Calculated properties

r²SCAN gives BeCuGaTe3 [Cc, no. 9] a Te-site bond length averaged over the 4 nearest neighbours of 2.559 Å.

HSE predicts that Mg3CdZn2Te6 [Cm, no. 8] has a Te-site bond length averaged over the 4 nearest neighbours of 2.760 Å.